DFT results

A sheet of InSe (+4% uniaxial strain along a shortest lattice vector, other dimensions held) was studied in CHGNet 0.3.0 (machine-learned potential), where its energy relative to the unstrained cell equals 2.501 meV/atom and its uniaxial stress, positive in tension equals 0.364 N/m. Bi₃SbTe₆ in #160 (-1% equibiaxial strain in (0001)) was studied in MACE-MPA-0+D3(BJ) (machine-learned potential), where its energy relative to the unstrained cell equals 1.182 meV/atom and its mean in-plane stress, positive in tension equals -0.578 GPa. Within r2SCAN, Sn₄Ge₇Si in #156 (+2.25% shear, axes [0001] and [11-20]) is found to have an energy relative to the unstrained cell of 1.327 meV/atom and a shear stress of 0.719 GPa. Within rigid-ion Morse (force field), Ba₂SrTi₃O₉ in #65 (+1.2% uniaxial deformation along [100]) is found to have an energy relative to the unstrained cell of 1.301 meV/atom and a uniaxial stress, positive in tension of 2.740 GPa. Within PBEsol, orthorhombic Ca₃NAs (+1% equibiaxial strain in (010)) is found to have an energy relative to the unstrained cell of 1.759 meV/atom and a mean in-plane stress, positive in tension of 1.371 GPa. Within LDA, Ga₂TeSe in #187 (+1.2% equibiaxial strain in (0001)) is found to have an energy relative to the unstrained cell of 2.060 meV/atom and a mean in-plane stress, positive in tension of 1.078 GPa. Within SevenNet-l3i5 (machine-learned potential), Cs₂HgGeBr₆ in #123 (-3% equibiaxial strain in (001)) is found to have an energy relative to the unstrained cell of 10.00 meV/atom and a mean in-plane stress, positive in tension of -1.531 GPa. Sc₂GeSiO₇ in #8 (+0.8% equibiaxial strain in (001)) was studied in r²SCAN+rVV10, where its energy relative to the unstrained cell equals 0.960 meV/atom and its mean in-plane stress, positive in tension equals 1.624 GPa. GeSb2Te4 in R-3m (+2% uniaxial strain along [1-100]) was studied in LDA, where its energy relative to the unstrained cell equals 1.193 meV/atom and its uniaxial stress, positive in tension equals 0.628 GPa. Within PET-MAD-S 1.6 (machine-learned potential), Mo₅Ge₃ in #140 (-0.8% equibiaxial strain in (001)) is found to have an energy relative to the unstrained cell of 2.525 meV/atom and a mean in-plane stress, positive in tension of -3.398 GPa. Within PBEsol+D3, wurtzite gallium arsenide (+1% equibiaxial strain in (10-10)) is found to have an energy relative to the unstrained cell of 2.170 meV/atom and a mean in-plane stress, positive in tension of 1.502 GPa. β-quartz silica (+1.2% equibiaxial strain in (0001)) was studied in non-SCC DFTB (tight binding), where its energy relative to the unstrained cell equals 1.610 meV/atom and its mean in-plane stress, positive in tension equals 1.655 GPa. zinc-blende ZnS (-1% equibiaxial strain in (111)) was studied in PET-OMAD-S+D3(BJ) (machine-learned potential), where its energy relative to the unstrained cell equals 1.851 meV/atom and its mean in-plane stress, positive in tension equals -1.625 GPa. Within PBE, a two-dimensional crystal of carbon (C) (in-plane uniaxial ε = -1%, ⊥ shortest lattice translation) is found to have an energy relative to the unstrained cell of 2.911 meV/atom and a uniaxial stress, positive in tension of -3.490 N/m. Within SevenNet-l3i5 (machine-learned potential), MgSc₆HfO₁₂ in #5 (-1.5% equibiaxial strain in (001)) is found to have an energy relative to the unstrained cell of 3.236 meV/atom and a mean in-plane stress, positive in tension of -2.333 GPa. Within PET-OMat-S (machine-learned potential), a two-dimensional crystal of InScSTe₂ (strained -2% along both in-plane axes) is found to have an energy relative to the unstrained cell of 5.838 meV/atom and a mean in-plane stress, positive in tension of -1.621 N/m.